Crystal & Space group & Case & Method & Computed band gap [eV] \\
\hline
Li8SnPbO8 & Amm2 & - & PBEsol & 1.86 \\
PbHgSe2 & No. 38 & P = 1 GPa & r2SCAN+rVV10 & 0.00 \\
Bi2O2S (bismuth oxysulfide) & No. 58 & P = 4.5 GPa & RS-DDH & 1.33 \\
LuRu2GaC & No. 63 & - & HSE06 & 0.00 \\
Zn2LaBiO6 & R-3 & +1.8% shear strain between [11-20] and [1-100] & HSE06 & 3.43 \\
Na2Se5 & No. 12 & shear strain of +0.75% between the [001] and [010] directions & evGW0@r2SCAN & 1.39 \\
MnPdNiGa & No. 119 & - & PBEsol & 0.00 \\
Ag3TlGa2S6 & No. 82 & - & HSEsol & 1.42 \\
L-LiTa3O8 & - & - & HSE06 & 5.19 \\
VRe & P21/m & +3% shear strain between [010] and [100] & TPSS & 0.00 \\
RuPt2NiAl4 & Cmmm & +2% biaxial strain in the (010) plane, other dimensions held & PBEsol & 0.00 \\
Co2Al3 & I4/mmm & - & HSE06 & 0.00 \\